DFT results

Formula & Symmetry & Case & Method & Remark & Result \\
\hline
Te-substituted ZrO2 (monoclinic, P21/c) with a Te cation fraction of 3.12% & - & cell and ions relaxed to zero stress, single Zr31TeO64 SQS cell & PBEsol & not checked against measurements & energy relative to the polar Pca21 phase -53.7 meV per formula unit \\
reaction SbOCl(g) + e⁻ → SbO(g) + Cl⁻(g) & - & - & ωB97M-V//ωB97X-D3(BJ) & not checked against measurements & thermochemical threshold energy at 0 K -0.19 eV \\
reaction cyclo[CCHCHCHCH]* → cyclo[CCCHCHCH]* + H* on Al-terminated γ-TiAl(110) & - & - & harmonic transition-state theory on optB88-vdW//rev-vdW-DF2 & the same calculation in rev-vdW-DF2 missed its lab check on barriers & log10 of the forward rate constant in s⁻¹ (200 °C) 12.8; log10 of the forward rate constant in s⁻¹ (300 °C) 12.9; log10 of the forward rate constant in s⁻¹ (400 °C) 13.0; log10 of the backward rate constant in s⁻¹ (300 °C, per site at unit coverages) 2.3 \\
dissociation of adsorbed OH into H and O adatoms on Si-terminated IrSi(011) (lattice constants b < a < c) & - & - & optB88-vdW//rev-vdW-DF2 & not checked against measurements & reaction energy (each species adsorbed separately) 1.09 eV \\
SiO2 on (001) silicon (model 2) & - & Si atom (bonded to 1 O at 1.62 Å, 1 H at 1.70 Å and 2 Si at 2.33 to 2.41 Å; bonded to the added H; 1.7 Å into the Si from the interface) at interstitial H (charge +1; 2.5 Å into the Si from the interface) in a stack & HSE06 ΔSCF & atoms' shifts narrowly missed their lab check; one small model of the interface; the frozen core made Si's shifts 12% too large in test molecules & core-level Si 2p binding-energy shift (relative to the same atom without the defect) 0.88 eV \\
a-InGaZnO (In:Ga:Zn = 1:3:6) & - & O atom (bonded to 1 Ga and 2 Zn; 2.88 Å from the defect) at interstitial H (charge -1; as a hydroxyl; nearest metals Zn at 2.5 Å, Zn at 2.6 Å, In at 2.7 Å, Ga at 3.0 Å and Zn at 3.0 Å) & r2SCAN & such values missed their lab check; a learned potential made the glass; it may ionize in a larger cell; metals trap two of the electrons, and in HSE06 such forms are almost never as stable as charge +1; includes a lasting rearrangement of the glass & quadrupole coupling C_Q of ¹⁷O 3.93 MHz; field-gradient asymmetry η 0.68 \\
gaseous Mo(C2H4)(CO)4⁻ & - & doublet, anion of: tetracarbonyl(ethylene)molybdenum & ωB97X-D3(BJ) & - & lowest Hirshfeld spin population on one carbonyl ligand -0.03; highest Hirshfeld spin population on one carbonyl ligand 0.23 \\
MoOF(ads) → MoF(ads) + O(ads) on Mo(110) at an O precoverage of 6.2 nm⁻² & - & slab cell with a surface area of 1.12 nm² & harmonic transition-state theory on r2SCAN+rVV10//rev-vdW-DF2 & the same calculation in rev-vdW-DF2 missed its lab check on clean surfaces' barriers; the layer rearranges into a higher form than its reference, and a lower one may exist; may be too fast, as any rise to the separated fragments isn't counted & log10 of the forward rate constant in s⁻¹ (200 °C) 5.9; log10 of the forward rate constant in s⁻¹ (300 °C) 7.1; log10 of the forward rate constant in s⁻¹ (400 °C) 8.0 \\
cyclo-C(CCH3)CCHCHCH adsorption structure on NiAl(110) with Al/Ni surface termination & - & - & rev-vdW-DF2 & this method missed its lab check & formation energy (against CH4(g) and H2(g)) 8.10 eV \\
the intrinsic stacking fault on (1 1 1) with displacement vector 1/6[1 1 -2] in fcc Au & - & - & RPBE & not checked against measurements & stacking fault energy 0.026 J/m² \\
AlF adsorbed on Ir(111) & - & slab cell with a surface area of 1.03 nm² & rev-vdW-DF2 & - & work function (11.6 per nm²) 4.48 eV; mean Bader charge per adsorbate (11.6 per nm²) 1.29 e; work function (12.6 per nm²) 5.09 eV; work function (13.6 per nm²) 4.85 eV; mean Bader charge per adsorbate (13.6 per nm²) 1.20 e; work function (14.5 per nm²) 4.14 eV \\
epitaxial Ru strained to the in-plane lattice of Nb(100) & - & - & r2SCAN+rVV10 & this method missed its lab check on wetting & energy per atom to add monolayer 1 from the unstrained bulk metal (negative if it wets) -0.55 eV; energy per atom to add monolayer 2 from the unstrained bulk metal 0.95 eV; energy per atom to add monolayer 3 from the unstrained bulk metal 0.48 eV; change in surface energy from the first monolayer, against the bulk metal -0.81 J/m²; binding energy per atom of the first monolayer against free atoms (positive if bound) 7.22 eV; energy per atom to bury the first monolayer under the substrate's top layer 0.28 eV \\
4H-SiC(0001) with bilayer-height steps and H termination away from the reaction site & - & reaction SiH2Cl* + H* → SiH2* + HCl(g) (elimination from an adsorbed fragment; the group's Cl leaves with the other site's H) at an atom of a step's edge and the lower terrace's nearest (C-SiH2Cl and Si-H), in-plane supercell area 2.62 nm² & rev-vdW-DF2//r2SCAN+rVV10 & not checked against measurements; the reference surface relaxed to a lower form & activation barrier 2.26 eV; reverse barrier (from the adsorbed products) 1.00 eV \\
CsCl-type RuAl Σ3 (112)[1-10] symmetric tilt boundary with Cu replacing Ru & - & with 4.59 solute atoms per square nanometre & r2SCAN + Landauer transport & this method missed its lab check on pure metals' clean boundaries; the solute changed the boundary's structure; may not be converged & specific resistance added to the clean boundary's 0.739 fΩ m²; specific resistance 1.39 fΩ m²; mean electron reflection probability 65.6 %; Landauer conductance per area 0.4705 ×10¹⁵ S/m² \\
a-InGaZnO (In:Ga:Zn = 2:1:1) & - & O atom (bonded to 3 In and 1 Zn; to 2 In and 1 Zn without the defect; 3.61 Å from the defect) at interstitial H (charge -1; as a hydroxyl; nearest metals Ga at 2.4 Å, In at 2.7 Å, In at 2.7 Å, In at 2.8 Å and In at 2.8 Å) & LAK on r2SCAN geometries & such values missed their lab check; a learned potential made the glass; metals trap two of the electrons, and in HSE06 such forms are almost never as stable as charge +1 & quadrupole coupling C_Q of ¹⁷O 3.57 MHz \\
ordered GeSe0.75S0.25 & P-1, No. 2 & C interstitial (C_i), atomically ordered alloy & DD-RSH-CAM & a lower state may be missing; a charge may not be stable; a further charge may be stable; this method missed its lab check & highest stable charge 2 e \\